First-principles data

| crystal | system | method | remark | result |
|---|---|---|---|---|
| amorphous phase of SiO$_2$ | reaction Si-O + CH3OH → Si-OCH3 + H-O of one molecule with one Si-O bond, one site chosen for a low-lying TS, d(Si–O) = 1.63 Å, ∠Si–O–Si = 125°, 4 O on the attacked Si, 2 Si on the leaving O | PBE0-D3(BJ) on r2SCAN+rVV10 geometries | the same calculation in r2SCAN+rVV10 missed its lab check on reaction energies; a learned potential made the glass | reaction energy (from the free gas and the empty glass, negative if favourable) -0.72 eV |
| (111)-oriented silicon in which every top surface atom carries one H atom | etch step (*Si)Si(OH)3 + H2O(g) + NH3(g) → *SiH + NH3(g) + Si(OH)4(g) (H2O breaking the last Si-Si back bond, with NH3 as the proton's relay; once the site has reacted with 2 H2O), 1.15 nm² surface cell | RPBE//r2SCAN+rVV10 | not checked against measurements; may include the relief of strain in an etched pit | reaction energy (from the separated reactants to the separated products) -1.84 eV; reaction energy (from the separated reactants to the adsorbed products, before desorption) -1.57 eV; desorption energy of both gaseous products -0.27 eV |
| surface reaction CHCHCHO_ads → CHCHCH_ads + O_ads on single-crystal Cu(111) | - | rev-vdW-DF2 | not checked against measurements | reaction energy (each species adsorbed separately) 0.64 eV |
| surface reaction CH$_2$C(O)CHC(C)O_ads → CH$_2$C(O)CHCC_ads + O_ads on single-crystal Ru(10-11) | - | r2SCAN+rVV10//rev-vdW-DF2 | not checked against measurements | reaction energy (each species adsorbed separately) -0.77 eV |